Computed values

Task: estimate the PBE result for tetragonal LaC<sub>2</sub> (at 8 GPa).
Answer: resistivity times mean free path, ρλ (in the basal plane) 13.77 10⁻¹⁶ Ω m² and resistivity times mean free path, ρλ (along c) 9.294 10⁻¹⁶ Ω m²

Q: What does PBE give for L10 AuCu (P4/mmm) (at 6 GPa)?
A: The resistivity times mean free path, ρλ (in the basal plane) is 7.908 10⁻¹⁶ Ω m² and the resistivity times mean free path, ρλ (along c) is 8.917 10⁻¹⁶ Ω m².

Task: estimate the PBEsol result for rhombohedral CaGa<sub>2</sub> (R-3m) (on the lattice of CaSi2).
Answer: resistivity times mean free path, ρλ (in the basal plane) 8.268 10⁻¹⁶ Ω m² and resistivity times mean free path, ρλ (along c) 17.37 10⁻¹⁶ Ω m²

Q: What does PBE give for tetragonal TiHfC<sub>2</sub> (P4/mmm)?
A: The resistivity times mean free path, ρλ (in the basal plane) is 26.09 10⁻¹⁶ Ω m², the resistivity times mean free path, ρλ (along c) is 24.32 10⁻¹⁶ Ω m², the Poisson's ratio (Hill average) is 0.203, the longitudinal speed of sound in a polycrystal is 7.243 km/s, the transverse speed of sound in a polycrystal is 4.421 km/s and the elastic Debye temperature is 644.5 K.